Computed values

1. Mg4Zn3O7 (R3m, No. 160): LAK (remark: doubtful: it includes the strain energy of another functional's geometry) E − E(R-3m order, 14% unlike pairs) -0.689 meV atom⁻¹